DFT results

1. AgPoF6 (space group Fm-3m): r2SCAN ε_2 at 3 eV excluding the intraband (Drude) term 0.03, ε_2 at 5 eV excluding the intraband (Drude) term 0.62
2. Co5Hf (space group Cmmm): r2SCAN J_s 1.10 T, spin polarization at E_F -57 %
3. HfHg3Te2F6 (space group P-3m1): r2SCAN+rVV10 closest Hf–F contact distance 2.00 angstrom, closest Hg–Te contact distance 2.66 angstrom
4. Sc6Ru5Ga (space group Immm): r2SCAN Drude plasma energy ħΩ_p 4.07 eV, Fermi-surface rms average of v_F 5.44 ×10⁵ m/s, product of resistivity and mean free path 17.1 ×10⁻¹⁶ Ω m², lowest plasma frequency ω_p 3.71 eV, plasma frequency along the direction where it is highest 4.57 eV, ρλ product along the best axis 14.0 ×10⁻¹⁶ Ω m²
5. Cu2As4S3Cl2 (space group P21/m): r2SCAN with spin–orbit coupling spin-orbit-induced spin splitting in the valence band 0.00 meV, coefficient α of the SOC-induced valence-band spin splitting 0.00 eV Å, spin splitting Δ_CB 0.00 meV, CB spin-splitting coefficient α 0.00 eV Å
6. PuTlGeS4 (space group P-1): r2SCAN+rVV10 shifted to the HSE06 gap long-wavelength index of refraction 2.38, optical permittivity ε_opt 5.65, 589 nm refractive index 2.50, zero-frequency electronic birefringence Δn(0) 0.099, birefringence at a wavelength of 589 nm 0.118, absorption threshold for vertical transitions at α = 1 μm⁻¹ 2.56 eV
7. Sr6N3BrF2 (space group P-3m1): r2SCAN V_zz(Br) 9.00 ×10²¹ V/m², asymmetry parameter η of the Br EFG tensor 0.00, magnitude of e²qQ/h at the Br site 67.2 MHz, highest Br NQR frequency 33.6 MHz, V_zz(F) -1.17 ×10²¹ V/m², asymmetry parameter η of the F EFG tensor 0.00
8. Lu3Be2Si4 (space group C2/m): r2SCAN V_zz(Be) -0.07 ×10²¹ V/m², asymmetry parameter η of the Be EFG tensor 0.90, magnitude of e²qQ/h at the Be site 0.091 MHz, highest Be NQR frequency 0.051 MHz